With HISS+SOC, we obtain for LaScO$_3$ (001) [#11] (12.8 Å film) (remark: doubtful: it includes the strain energy of another functional's geometry) a γ$_{surf}$ of 0.68 J m⁻². Calculations on a neutral missing sulfur atom (VS) (site 2 of 7) in Mo3ReS7Te [Pm] (pure-element reservoirs, 24-atom supercell) with r2SCAN (remark: doubtful: it includes the strain energy of another functional's geometry) yield an energy of formation of 3.30 eV. With r2SCAN, we obtain for Sc$_2$Te$_3$ (010) [#12] (12.2 Å film) a γ$_{surf}$ of 0.35 J m⁻². Calculations on Au2ZnSiSe4 [Pmn21] with HSE06 yield a mass density of 6.604 g/cm³, an average nearest-neighbour interatomic distance of 2.356 Å, a length of lattice vector a of 7.804 Å, a b of 7.699 Å, a lattice parameter c of 6.723 Å and an average distance between Zn and its 6 nearest neighbours of 2.677 Å. With HSE12, we obtain for a neutral native lanthanum interstitial (La$_\text{i}$) in LaTa$_6$Sn$_6$ [#191] (26-atom cell) a DOS within ~0.4 eV of E$_F$ of 0.302 states/eV per atom. With r2SCAN, we obtain for a molybdenum substitutional on magnesium (Mo$_\text{Mg}$) in MgAl$_2$O$_4$ spinel (1 in 8) (remark: doubtful) a net spin magnetic moment per cell of 4 Bohr magnetons and a maximum spin magnetic moment on a single atom of 2.350 Bohr magnetons. Calculations on Ba$_4$Cd$_2$As$_3$P [#8] with r2SCAN yield a volume of 32.4 Å³/atom. Calculations on IrCo$_4$Ag$_3$ [#156] with r2SCAN+rVV10 (remark: doubtful: it includes the strain energy of another functional's geometry) yield an enthalpy of formation of 0.19 eV per atom. Calculations on Sr$_3$MgHf$_2$Zr$_2$Sb$_8$ [#12] with HSE06 (remark: doubtful: it includes the strain energy of another functional's geometry) yield an enthalpy of formation of -0.79 eV per atom. With AM05, we obtain for a scandium substitutional on copper (Sc$_\text{Cu}$) in Cu$_2$Al$_3$ [#164] (1 in 18) a DOS within ~0.4 eV of E$_F$ of 0.331 states/eV per atom. Calculations on Ti$_3$Ru (010) [#71] (13.3 Å film) with r2SCAN yield a vacuum work function of 4.50 eV. With r2SCAN+SOC, we obtain for Ca$_6$AlFeO$_2$ [#225] a computed band gap E$_g$ of 0.00 eV.